Calculated properties

zincite (ZnO), copper at the zinc position next to sodium at the zinc position, charge -1, spin 1/2, about Cs symmetry, nucleus: Cu with 4 O at 1.86 to 2.00 Å, part of the defect and with the most spin; DD-PBE0 on HSE06 geometries; net spin within the atom's Voronoi cell 0.769 electrons
bixbyite In₂O₃ (space group Ia3̄), fluorine at the oxygen position next to zinc at the indium position, charge +1, spin 1/2, on the In site with 6 O at a mean 2.19 Å, about C1 symmetry, nucleus: In with 6 O at 2.12 to 2.38 Å, 2.38 Å from the atom with the most spin; HSE06 hybrid DFT (remark: the isotropic part lacks core polarization); smallest-magnitude principal component of the indium-115 hyperfine interaction -158 MHz; principal ¹¹⁵In hyperfine coupling constant of intermediate magnitude -164 MHz; largest-magnitude principal value of the ¹¹⁵In hyperfine tensor -164 MHz
a-InZnO (In:Zn = 2:1), In atom (bonded to 5 O; to 6 O without the defect; 3.66 Å from the defect) at an O vacancy (charge 0; the missing O was bonded to 3 In and 1 Zn; nearest metals In at 1.6 Å, Zn at 1.8 Å, In at 2.0 Å, In at 2.9 Å and In at 3.7 Å); LAK on r²SCAN geometries (remark: such values missed their lab check, which had only other elements; a learned potential made the glass; includes a lasting rearrangement of the glass); ¹¹⁵In NQCC (C_Q) -89 MHz
bare Ag(111), reaction W(CO)6 → W(CO)5* + CO* (dissociative adsorption), 1.15 nm² cell; transition-state theory on rev-vdW-DF2//r²SCAN+rVV10 (remark: r2SCAN+rVV10 missed its lab check on barriers); lg(r/s⁻¹) per free surface site, gas → TS, 1 Torr, 100 °C -10.3; lg(r/s⁻¹) per free surface site, gas → TS, 1 Torr, 200 °C -8.0; lg(r/s⁻¹) per free surface site, gas → TS, 1 Torr, 300 °C -6.5; lg(r/s⁻¹) per free surface site, gas → TS, 1 Torr, 400 °C -5.4; log10 of the rate constant in s⁻¹ from the adsorbed state at 100 °C -1.5; log10 of the rate constant in s⁻¹ from the adsorbed state at 200 °C 1.4
gaseous Co(C2Me2)(CO)2(NO), name: (2-butyne)dicarbonyl(nitrosyl)cobalt; G0W0@ωB97X-D3(BJ)//ωB97X-D3(BJ) (remark: not checked against measurements; spin-contaminated); IE of occupied level 19, numbered from the top with degenerate levels merged 15.2 eV; IE of occupied level 20, numbered from the top with degenerate levels merged 15.4 eV; IE of occupied level 21, numbered from the top with degenerate levels merged 15.7 eV; IE of occupied level 22, numbered from the top with degenerate levels merged 15.9 eV; IE of occupied level 23, numbered from the top with degenerate levels merged 16.1 eV; IE of occupied level 24, numbered from the top with degenerate levels merged 16.3 eV
Si (space group Fd3̄m), Pd_Si at a 60-degree perfect dislocation, Burgers vector 1/2⟨110⟩, line along ⟨110⟩, glide plane (111), core structure: glide set, with a 5/7 ring and its core atoms paired along the line, one defect per 15.4 Å of line; r2SCAN meta-GGA (remark: not checked against measurements); Fermi level above the bulk VBM at which the defect in the bulk changes between charge states +1 and 0 0.24 eV; Fermi level above the bulk VBM at which the defect in the bulk changes between charge states 0 and -1 0.66 eV
Al₃Nb (space group I4/mmm), Ni in solid solution, rich limits set by the pure elements or spontaneous vacancies, ignoring other compounds; PBEsol on r²SCAN geometries (remark: the same calculation in r2SCAN missed its lab check); Q (V_Al mechanism, equilibrium, Nb-rich, from the most stable site) 3.74 eV; equilibrium Ea for Al-vacancy-assisted diffusion from the ground-state site, Al-rich 5.04 eV
monoclinic HfO₂ (space group P2₁/c), rhenium at the hafnium position, charge +2, spin 1/2, about C1 symmetry, nucleus: Hf with 7 O at 2.03 to 2.24 Å, 3.43 Å from the atom with the most spin; PBEsol on HSE06 geometries (remark: hardly checked against measurements for such a metal; the isotropic part lacks core polarization); isotropic hyperfine coupling constant of ¹⁷⁷Hf 27.3 MHz; ¹⁷⁷Hf dipolar HFC A_dip (A∥ = A_iso + 2A_dip) 1.90 MHz